Computed values

Zn6Se2TeS3 (P1)
functional: PBEsol
atomic volume: 22 Å³/atom